Within r²SCAN, Bi2O3 (space group P-421c) is found to have a density of 8.91 g/cm³, an energy above competing phases of 8 meV/atom and a cohesive energy of 3.89 eV/atom. In experiments on it, the density is 9.14 g/cm³ (β, tetragonal). In experiments on Bi2O3 (P21/c), the cohesive energy is 1735.6 kJ/mol, or 3.5977 eV per atom (298 K, enthalpy of atomisation at 298.15 K).

cubic Rh2CoMn (space group #225) was studied in r²SCAN, where its density equals 9.91 g/cm³, its energy above competing phases equals 60 meV/atom, its cohesive energy equals 4.87 eV/atom and its states at Fermi level equals 0.88 per eV per atom.

Within r2SCAN+rVV10, rhombohedral Lu3Gd2P4 (space group #166) is found to have a net magnetic moment of 0.00 μB per atom.

CdGeP2 (space group P-4m2) was studied in r²SCAN, where its formation energy equals -0.09 eV per atom. When CdGeP2 (I-42d) is measured, the formation enthalpy is -97.2 kJ/mol.